First-principles data

Compound; Symmetry; Case; Method; Remark; Result
InGaZnO4; P2/m; vanadium (V, which isn't a vacancy) on Ga's site, Ga and Zn ordered in rows, charge 0, spin 1, about Cs symmetry, nucleus: In with 6 O at 2.16 to 2.23 Å, 3.64 Å from the atom with the most spin; PBEsol on HSE06 geometries; the isotropic part lacks core polarization; "isotropic part of the ¹¹⁵In hyperfine interaction 45.5 MHz; axial component of the ¹¹⁵In hyperfine tensor, (A∥ − a_iso)/2 0.89 MHz"
monoclinic HfO2; -; niobium replacing hafnium neighboring lanthanum replacing hafnium, charge +2, spin 1, about C1 symmetry, nucleus: La with 7 O at 2.31 to 2.43 Å, part of the defect, 4.3 Å from the atom with the most spin; DFT-HSE06; the isotropic part lacks core polarization; "isotropic part of the ¹³⁹La hyperfine tensor 67.2 MHz; ¹³⁹La dipolar hyperfine term A_dip (A∥ = A_iso + 2A_dip) 17.6 MHz"
AlN(10-10) clean surface; -; "reaction NH3(g) → NH2* + H* (dissociative adsorption; NH2 goes to the Al atom and H to the N atom) at two top atoms that face each other across a trough (bare Al and bare N), 1.23 nm² supercell"; RPBE//r2SCAN+rVV10; r2SCAN+rVV10 missed its lab check on barriers; "activation energy from the adsorbed state 0.16 eV; saddle-point energy relative to the separated reactants -1.21 eV; reverse barrier 0.30 eV"
α-cristobalite SiO2(101) with 4.9 single silanols per nm²; -; "band of the antisymmetric N-C stretch of CH3 bonded to N (mixed with the rock of CH3 bonded to N; the higher in wavenumber of 2 such; 2 modes per cell) at the reacting site after the step O-Mo(NMe2)3* → O-MoH(NMe2)2* + MeN=CH2 (earlier: Mo(NMe2)4 binds at O-H and loses NMe2 as HNMe2), 1.6 nm² cell"; r2SCAN+rVV10; "not checked against measurements; the product may have lower forms"; surface-normal component of the infrared intensity per cell 19 km/mol
pristine TiN(100); -; "C atom (in C4H10O3P; bonded to 3 H and C) of reacted BuPO3H2 (split into C4H10O3P (on Ti) and H (on Ti)), adsorbate coverage of 0.56 per nm²"; RPBE ΔSCF on r2SCAN+rVV10 geometries; "not checked against measurements; other products may be lower; the hole is probably overscreened in this small cell; a charge-transfer final state, so the main line may lie higher"; core-level C 1s binding-energy shift (relative to C bonded to 3 H and C in gaseous BuPO3H2, after adding the adsorbate-free surface's work function) -1.81 eV
4H-SiC; P63mc; Si on C's site next to interstitial O, on the hexagonal site of C, net spin 1 μB at charge -1 and 0 μB at charge -2; DFT-r2SCAN; "one charge is never the lowest (negative U); such energies were too low in their lab check"; "vertical defect-to-conduction-band transition energy, initial charge -2 1.28 eV; vertical emission energy for radiative capture of a hole by the defect in charge state -2 1.33 eV"
surface-hydroxylated α-Al2O3(0001) with bridge-bonded OH at an areal density of 15.3 nm⁻²; -; "band of the antisymmetric Si-C stretch of CH3 bonded to Si (mixed with the Al-O stretch of OH bonded to two Al; 2 modes per cell) at the reacting site before the step O-SiMe3* + Al2Me6 → O-Al2Me5* + SiMe4 (earlier: SiMe3(NMe2) binds at O-H and loses NMe2 as HNMe2), 1.4 nm² surface cell"; r2SCAN+rVV10; not checked against measurements; surface-normal component of the infrared intensity per cell 18 km/mol
Au substituting for Hf in amorphous Hf41Si11N48; -; mean of the per-site values; RPBE on r2SCAN geometries; "not checked against measurements; a learned potential made the glass; some hops differ from the host atom's; some hops end in hardly any well; sites were chosen for an easy hop of the host's atom"; excess activation energy of vacancy-mediated hopping over Hf's own (hop barrier difference less vacancy binding) -0.62 eV
In-Ga-Zn oxide (amorphous, 3:2:1 metal atomic ratio); -; "O atom (neighbours Ga at 1.92 Å (which has 5 O), In at 2.09 Å (5 O), In at 2.16 Å (6 O), In at 2.47 Å (5 O); 3.69 Å from the defect) at an O vacancy (charge +2; the missing O was bonded to 2 In and 2 Ga; nearest metals In at 2.2 Å, Ga at 2.2 Å, Ga at 2.3 Å, In at 2.4 Å and In at 3.0 Å)"; r2SCAN with a full core hole; "such values missed their lab check; a learned potential made the glass; includes a lasting rearrangement of the glass"; "E_onset(with defect) − E_onset(without defect) for the same atom's O K-edge absorption -0.47 eV; O K-edge XAS spectral centroid relative to that of the same atom in the absence of the defect 0.41 eV"
W2C; P-31m, trigonal; Pd(i) diffusion; RPBE on r2SCAN geometries; not checked against measurements; "migration barrier within the (001) plane 1.61 eV; Em (3D) 2.91 eV; transition-state solution energy of Pd, highest saddle, vs. elemental bulk Pd 5.89 eV"
monolayer NbOBr2 in the NbOI2 structure; -; biaxial strain of -1%, optimized from a polar starting geometry; DFT-PBEsol; not checked against measurements; "valence band edge Ev relative to the vacuum above the top surface -5.682 eV; conduction band edge with respect to the vacuum level above the slab -4.917 eV"
amorphous Ga-Zn-O with Ga:Zn = 1:1; -; "H atom (of a hydroxyl; nearest O at 0.984 and 1.81 Å; its O has Zn at 1.89 Å (which has 2 O), Zn at 1.97 Å (4 O)) at interstitial H (charge -1; as a hydroxyl; nearest metals Zn at 2.3 Å, Zn at 2.4 Å, Ga at 2.6 Å, Zn at 2.9 Å and Ga at 2.9 Å)"; LAK on r2SCAN geometries; "such values missed their lab check, which had only other elements; a learned potential made the glass; metals trap two of the electrons; includes a lasting rearrangement of the glass"; "electric quadrupole coupling constant C_Q of the ²H nucleus 0.237 MHz; η (EFG) 0.03"